RP Ba3Hf2O7, (001) film at -2% biaxial strain, space group Ccce, the ideal Ruddlesden-Popper cell's axes a ≤ b, single domain at 0 K and fixed strain; r²SCAN+rVV10 with PBEsol's Born charges and ε∞ (remark: not checked against measurements; its symmetry isn't settled); effective dielectric constant perpendicular to the film plane over a ±1 MV/cm field range 24.4; change in out-of-plane polarization from 0 to 1 MV/cm 2.07 μC cm⁻²; out-of-plane W_st at 1 MV/cm 1.03 J/cm³
a-InZnO (In:Zn = 1:2), O atom (bonded to 2 In and 2 Zn; to 1 In and 3 Zn without the defect; 3.03 Å from the defect) at an O vacancy with one H 3.9 Å away (charge -1; as H on metal; the missing O was bonded to 1 In and 3 Zn; the metals nearest to the vacant site are In at 1.7 Å, Zn at 1.8 Å, In at 2.4 Å, In at 2.5 Å and Zn at 3.2 Å); HSE06 on r²SCAN geometries (remark: such values missed their lab check; a learned potential made the glass; it may ionize in a larger cell; metals trap two of the electrons, and in HSE06 such forms are almost never as stable as charge +1; includes a lasting rearrangement of the glass); C_Q(¹⁷O) 2.83 MHz
CH adsorbed on the O-precovered (12.1 nm⁻²), Si-terminated (112) surface of tetragonal WSi2, 1.24 nm² cell; RPBE//rev-vdW-DF2 (remark: the same calculation in rev-vdW-DF2 missed its lab check on clean surfaces; the surface itself rearranges; the layer rearranges into a higher form than its reference, and a lower one may exist; may include a further rebuilding of the surface); formation energy relative to CH4(g) and H2(g) 2.05 eV; change in adsorption energy relative to the clean surface (positive = weaker binding) 0.91 eV
trigonal V2N (P-31m), B bound to the V vacancy; r2SCAN (remark: not checked against measurements; the lowest interstitial has a host atom off its site, which may take a high barrier to reach; in the undisturbed crystal it would dissolve less, bind to vacancies more strongly and perhaps move faster); common logarithm of the vacancy content per matrix atom that puts half of the B in B–vacancy complexes at 100 °C -4.9; common logarithm of the vacancy content per matrix atom that puts half of the B in B–vacancy complexes at 400 °C -3.1; common logarithm of the vacancy content per matrix atom that puts half of the B in B–vacancy complexes at 800 °C -2.3
conversion of the ring species cyclo[C(CC)CHCHCHCH]* to cyclo[C(CC)CCHCHCH]* with release of H* onto Al/Ru-terminated RuAl(110); r²SCAN+rVV10//rev-vdW-DF2 (remark: not checked against measurements; the slab's lower magnetic state isn't used); ΔE_rxn (species adsorbed separately) -0.19 eV
HfZrO4 (Pc), N-La pair (N_O–La_Hf), polar orthorhombic phase, Hf and Zr in alternate (001) planes, charge +2, on the O site with 2 Hf at 2.12 to 2.24 Å and 2 Zr at 2.15 to 2.26 Å, atom: Hf with 7 O at 1.96 to 2.80 Å and 1 N at 2.13 Å, 2.1 Å from the defect; r2SCAN; ground-state q_Bader(Hf) 2.56 e; Δq_Bader(Hf) relative to the pristine bulk -0.10 e
amorphous SiO2 with 1.4 free OH per nm², one impact of a neutral 25 eV Ne atom, incident along the normal, on a line that passes 0.34 Å from O 0.6 Å below the top and 1.46 Å from Si 1.2 Å below the top, slab at 0 K, depths below the host's highest atom, negative above it; r²SCAN molecular dynamics (remark: the total energy wasn't well conserved; one trajectory, not a mean; a learned potential made the glass); kinetic energy of the target slab 0.8 fs into the simulation 0.00 eV; kinetic energy of the target slab 5.1 fs into the simulation 0.00 eV; kinetic energy of the target slab 9.4 fs into the simulation 0.24 eV; kinetic energy of the target slab 13.6 fs into the simulation 6.85 eV; kinetic energy of the target slab 16.9 fs into the simulation 15.86 eV; kinetic energy of the target slab 29.6 fs into the simulation 10.99 eV
an extra Ir atom in porous organosilicate glass (SiCOH) with two methyl groups to three Si, charge 0, mean over cells' lowest sites; r²SCAN+rVV10 on r²SCAN geometries (remark: not checked against measurements; the glass is a bond-switching model); solution energy with respect to elemental bulk Ir 4.22 eV; E_sol (ref. free Ir atom) -3.35 eV
C (Fd-3m), Os on C's site, charge +1, spin 1/2, about D2d symmetry, nucleus: C with 4 C at 1.53 to 1.55 Å, 3.93 Å from the atom with the most spin, mean of 4 alike; PBEsol on HSE06 geometries (remark: not a gapped ground state in this method); ¹³C Fermi contact term a 3.39 MHz; ¹³C anisotropic hyperfine parameter b (A∥ = a + 2b) 0.82 MHz; Voronoi atomic spin population ρ 0.007 electrons
Si on Hf's site near the interface of monoclinic HfO2(001) on amorphous SiO2, 1.3 Å into the monoclinic HfO2 from interface 1, at a site bonded to 7 O; HSE06 (remark: one site in one model; this method missed its lab check); CTL (0/-2) relative to the m-HfO2 VBM 5.11 eV; ε(0/-2) below the conduction band minimum of monoclinic HfO2 0.57 eV; (0/-2) charge transition level above the VBM of amorphous SiO2 5.65 eV; energy from the 0/-2 transition level up to the amorphous SiO2 CBM 1.82 eV
4H-SiC (P63mc), Al on Si's site next to B on C's site, in its lowest form at each charge; HSE06 (remark: its two charges lie on unlike sites or axes; not checked against measurements); defect level E(+4/0) − E_v, hydrostatic strain with ΔV/V₀ = -1.5% 0.172 eV; defect level E(+4/0) − E_v, hydrostatic strain with ΔV/V₀ = +1.5% 0.088 eV; defect level E(+4/0) − E_v, (001) biaxial strain of -2% 0.132 eV; (+4/0) charge transition level above the VBM at -1% strain under uniaxial stress along [100], most favorable defect orientation 0.065 eV; (+4/0) charge transition level above the VBM at +1% strain under uniaxial stress along [100], most favorable defect orientation 0.061 eV
O dangling bond (backed by one Si) with Cl in place of the O near the interface of SiO2 on Si0.5Ge0.5(001) strained to Si, 5.5 Å into the amorphous SiO2 from interface 1; r2SCAN (remark: one site in one model; not checked against measurements); energy of the passivation reaction with Cl2 and O2 molecules as atom reservoirs, Fermi level at the mid-gap of Si0.5Ge0.5, exothermic < 0 -0.08 eV
SiH3CH3* dissociation to CH3* and SiH3* on the Si-terminated NbSi2(10-12) surface at a precoverage of 5.2 I nm⁻², 1.53 nm² cell; RPBE//rev-vdW-DF2 (remark: the surface itself rearranges; an adsorbed state may be short-lived; the layer rearranges into a higher form than its reference, and a lower one may exist; a lower path, on which other bonds change too, may exist; the reactant is unbound in this method, so this means little); forward activation barrier from the adsorbed reactant 2.28 eV
InGaZnO4 quenched into the amorphous state at 3 K ps⁻¹, In atom (bonded to 5 O; 3.80 Å from the defect) at interstitial H (charge -1; as H on metal; nearest metals In at 1.8 Å, Zn at 2.5 Å, Ga at 2.9 Å, In at 3.1 Å and Ga at 3.1 Å); LAK on r²SCAN geometries (remark: such values missed their lab check, which had only other elements; a learned potential made the glass; usually not the lowest form at this charge; includes a lasting rearrangement of the glass); C_Q (e²qQ/h) of ¹¹⁵In -221 MHz
an O vacancy near the interface of amorphous Y2O3 on amorphous SiO2, 1.7 Å into the amorphous Y2O3 from interface 1, at a site bonded to 4 Y; HSE06 (remark: one site in one model); integrated spin density in charge state +2 0.00 μ_B; minimum Y–Y distance across the vacancy (q = +2) 3.79 Å
Ge(100)-(2×1) with each dimer carrying OH on one atom and H on the other, OH always on the same side of the row, reaction O-H* + SiCl4 → O-SiCl3* + HCl (first ligand exchange), 1.28 nm² cell; transition-state theory on ωB97M-V//r²SCAN+rVV10 (remark: r2SCAN+rVV10 missed its lab check on barriers); log10(rate/s⁻¹) per free site from the gas at 1 Torr, 100 °C 3.6; log10(rate/s⁻¹) per free site from the gas at 1 Torr, 200 °C 3.0; log10(rate/s⁻¹) per free site from the gas at 1 Torr, 300 °C 2.7; log10(rate/s⁻¹) per free site from the gas at 1 Torr, 400 °C 2.5; lg(k/s⁻¹), adsorbed state → TS, at 100 °C 8.7; lg(k/s⁻¹), adsorbed state → TS, at 200 °C 9.7
AlN(0001) surface with three F atoms per four surface Al atoms, Cl atom (bonded to Al, and to Al of the surface; Cl-Al 2.39 Å, Cl-surface Al 2.24 Å) of intact adsorbed AlCl3, coverage 1.00 per nm²; HSE06 ΔSCF on r²SCAN+rVV10 geometries (remark: not checked against measurements; the slab has an unscreened polarization field; partly dissociated, with a bond stretched by over 18%; at best metastable, as a reacted form is lower; a bond of the surface opens); chemical shift ΔE_b of the chlorine 2p3/2 binding energy relative to chlorine bonded to aluminum in AlCl3 vapour -0.72 eV
reaction SiH4* → SiH3* + H* on Si-terminated IrSi(011) (axes b < a < c) precovered with 2.5 CH2CHCH2 per nm², 1.57 nm² cell; harmonic transition-state theory on RPBE//rev-vdW-DF2 (remark: any barrier to entering the layer is left out); log10 of the probability of reaction per impinging gas molecule at 300 °C, provided the layer does not block it -9.9
amorphous silicon oxycarbide with 9% C and no H; DD-PBE0 on r²SCAN+rVV10 cells (remark: the glass is a bond-switching model); calculated gap including Urbach-type tail states 8.11 eV
amorphous In-Ga-Zn oxide (In:Ga:Zn = 1:4:1), O atom (bonded to 1 In and 2 Ga; 3.99 Å from the defect) at interstitial H (charge +1; as a hydroxyl; nearest metals Ga at 2.3 Å, Zn at 2.4 Å, Zn at 2.4 Å, Ga at 2.7 Å and Ga at 3.0 Å); HSE06 on r²SCAN geometries (remark: such values missed their lab check; a learned potential made the glass); C_Q(¹⁷O) 5.76 MHz
near-interface O vacancy complexed with 2 H atoms at a-Al2O3/β-Ga2O3(-201), 3.1 Å into the amorphous Al2O3 from interface 1; r2SCAN (remark: one site in one model; the passivant doesn't stay bonded at the defect; its depth differs with its charge; the same calculation in HSE06 missed its lab check); ε(+4/+2) − E_VBM(β-Ga2O3) 2.04 eV
non-crystalline Y2Si2O7, reaction Y-O + NH3 → Y-NH2 + H-O of one molecule with one Y-O bond, at the bond with the lowest transition state found; r²SCAN on r²SCAN+rVV10 geometries (remark: barely checked against measurements; a learned potential made the glass; probably about 0.2 eV too low, to judge by coupled cluster on molecules; the search is unsure in glasses with a metal; the attacked bond doesn't fully break); activation energy E_a from the lowest-energy pre-reaction state at the bond 0.71 eV
hydroxylated HfO2 (monoclinic) (-111), 2.3 terminal + 2.3 bridging OH/nm^2, reaction W(CO)6 → W(CO)5* + CO (neutral ligand's displacement), 1.31 nm² cell; HSE06-D3(BJ)//r²SCAN+rVV10 (remark: not checked against measurements; a more strongly bound state lies off this path); adsorption energy before reaction (negative if bound) -1.01 eV
rhombohedral LaAlO3, Ar interstitial defect (Ar_i); DD-RSH-CAM (remark: the carriers may be the host's own; a lower state may be missing; this method missed its lab check); q_max (stable charge states) 2 e; lowest stable net charge 0.00 e